Simulation summary

PBEsol on HSE06 geometries run on wurtzite AlN (P63mc), C on N's site next to C on N's site, charge -1, spin 1/2, about Cs symmetry, nucleus: N with 4 Al at 1.88 to 1.92 Å, 3.08 Å from the atom with the most spin, mean of 2 alike finished: isotropic ¹⁴N hyperfine coupling a = 3.31 MHz, axial ¹⁴N hyperfine coupling b (A∥ = a + 2b) = 1.39 MHz, quadrupole coupling eQVzz/h of ¹⁴N = -0.07 MHz, net spin on the atom (in its Voronoi cell) = 0.027 electrons
HSE06 run on wurtzite gallium(III) nitride, N–Ge defect pair (Nᵢ–Ge_Ga), charge +1, spin 1/2, about C1 symmetry, nucleus: N with 1 N at 1.33 Å and 2 Ga at 1.89 to 1.90 Å, part of the defect and with the most spin finished: isotropic ¹⁴N hyperfine coupling a = 21.3 MHz, axial ¹⁴N hyperfine coupling b (A∥ = a + 2b) = 28.2 MHz, quadrupole coupling eQVzz/h of ¹⁴N = -4.04 MHz, field-gradient asymmetry η = 0.21, net spin on the atom (in its Voronoi cell) = 0.523 electrons, net s spin on the atom (in its PAW sphere) = 0.014 electrons
PBEsol on HSE06 geometries run on h-boron nitride (P6₃/mmc, hexagonal), H–N defect pair (Hᵢ–N_B), at the measured lattice, charge -2, spin 1/2, about C1 symmetry, nucleus: N with 3 B at 1.42 to 1.53 Å, 2.49 Å from the atom with the most spin finished: isotropic ¹⁴N hyperfine coupling a = 7.11 MHz, axial ¹⁴N hyperfine coupling b (A∥ = a + 2b) = 1.11 MHz, quadrupole coupling eQVzz/h of ¹⁴N = -0.43 MHz, net spin on the atom (in its Voronoi cell) = 0.019 electrons